First-principles data

Compound; Space group; System; Method; Work function [eV]
Zr3CN2; P-3m1; (10-10) slab, slab thickness = 5.6 Å; LDA; 3.3
Pb2Sn2S3Se3; C2/m; isolated sheet, number of layers: 1; PBE+D3(BJ); 5.6